Calculations on tetragonal Ca2Ni14B [P4_2/mnm] (elements: metals) with r²SCAN yield a formation energy E_f of the most favorable swap defect between two different elements of 2.03 eV. With DFT-LDA, we obtain for tetragonal ScCu2Si2 [I4/mmm] (elements: metals) a formation energy E_f of the most favorable swap defect between two different elements of 1.46 eV. Calculations on tetragonal Nb2Ge [I4/mcm] with r²SCAN yield a formation energy E_f of the most favorable swap defect between two different elements of 3.46 eV. Calculations on monoclinic Cu3Mg2SbO6 [C2/m] (elements: metals) with HSE yield a formation energy E_f of the most favorable swap defect between two different elements of 2.89 eV. With r²SCAN, we obtain for tetragonal FePt2Hg [P4/mmm] (elements: metals) a formation energy E_f of the most favorable swap defect between two different elements of 0.99 eV. With r2SCAN+rVV10, we obtain for CsTmZrSe4 [P-1] (elements: metals) a formation energy E_f of the most favorable swap defect between two different elements of 0.09 eV. With r²SCAN, we obtain for rhombohedral Zr2Be15Al2 [R-3m] (elements: metals) a formation energy E_f of the most favorable swap defect between two different elements of -0.13 eV. Calculations on orthorhombic Sc2Te2Se [Fddd] with r²SCAN (remark: another defect is cheaper) yield a formation energy E_f of the most favorable swap defect between two different elements of 7.22 eV. Calculations on orthorhombic Ac2BiO2 [Cmce] (elements: metals) with r²SCAN yield a formation energy E_f of the most favorable swap defect between two different elements of 7.61 eV. With r²SCAN, we obtain for orthorhombic CsAgPaSbSe2 [Cmcm] (elements: metals) (remark: another defect is cheaper) a formation energy E_f of the most favorable swap defect between two different elements of 2.98 eV. With r2SCAN+rVV10, we obtain for orthorhombic BaIn2Te2Se2 [Pnma] (elements: metals) a formation energy E_f of the most favorable swap defect between two different elements of 1.55 eV. Calculations on rhombohedral RbIrSe2 [R-3m] (elements: metals) with r2SCAN+rVV10 yield a formation energy E_f of the most favorable swap defect between two different elements of 5.74 eV. With r²SCAN, we obtain for hexagonal Lu5Ge3 [P6_3/mcm] (elements: metals) (remark: another defect is cheaper) a formation energy E_f of the most favorable swap defect between two different elements of 5.19 eV. Calculations on tetragonal Ca3Ga2Sn3O12 [I4_1/acd] (elements: metals) with r²SCAN yield a formation energy E_f of the most favorable swap defect between two different elements of -0.19 eV. With r2SCAN+rVV10, we obtain for tetragonal BaInGeF [P4/nmm] a formation energy E_f of the most favorable swap defect between two different elements of 0.93 eV. With r²SCAN, we obtain for orthorhombic ScMnB4 [Pbam] (elements: metals) a formation energy E_f of the most favorable swap defect between two different elements of 4.52 eV. Calculations on NbRh [P4/mmm] with r²SCAN yield a formation energy E_f of the most favorable swap defect between two different elements of 1.27 eV. With r²SCAN, we obtain for WPt3 [I4/mmm] (elements: metals) a formation energy E_f of the most favorable swap defect between two different elements of 0.33 eV. With r²SCAN, we obtain for orthorhombic LaSi (lanthanum monosilicide) [Cmcm] (elements: metals) (remark: another defect is cheaper) a formation energy E_f of the most favorable swap defect between two different elements of 3.57 eV. Calculations on rhombohedral Sr4IrO6 [R-3c] with r²SCAN yield a formation energy E_f of the most favorable swap defect between two different elements of 2.81 eV. With r²SCAN, we obtain for Zr2AlSi2 [Immm] (elements: metals) a formation energy E_f of the most favorable swap defect between two different elements of 1.23 eV. Calculations on ThMg2Si2 [P-3m1] (elements: metals) with r²SCAN yield a formation energy E_f of the most favorable swap defect between two different elements of 3.00 eV. With r²SCAN, we obtain for rhombohedral Zr5Al2C3 [R-3m] a formation energy E_f of the most favorable swap defect between two different elements of 3.21 eV. With r²SCAN, we obtain for Ca2Nb2O7 [Fd-3m] a formation energy E_f of the most favorable swap defect between two different elements of 0.75 eV. With r²SCAN, we obtain for orthorhombic MgRuP [Pnma] a formation energy E_f of the most favorable swap defect between two different elements of 2.02 eV. With r²SCAN, we obtain for MoPt3 [I4/mmm] (elements: metals) a formation energy E_f of the most favorable swap defect between two different elements of 0.55 eV. Calculations on Mo2FeB2 [P4/mbm] with r²SCAN yield a formation energy E_f of the most favorable swap defect between two different elements of 1.57 eV. Calculations on Cs2Zn2ZrSe4S [C2/m] (elements: metals) with r²SCAN yield a formation energy E_f of the most favorable swap defect between two different elements of 0.90 eV. With r²SCAN, we obtain for hexagonal SrCuSb [P6_3/mmc] (elements: metals) (remark: another defect is cheaper) a formation energy E_f of the most favorable swap defect between two different elements of 2.79 eV. With r²SCAN, we obtain for rhombohedral Ba2PtSe [R-3m] (elements: metals) a formation energy E_f of the most favorable swap defect between two different elements of 6.91 eV. With r²SCAN, we obtain for Sm2MgGe2 [Cmmm] (elements: metals) a formation energy E_f of the most favorable swap defect between two different elements of 2.20 eV. With r²SCAN, we obtain for YAl3C3 [P63/mmc] (elements: metals) a formation energy E_f of the most favorable swap defect between two different elements of 3.96 eV.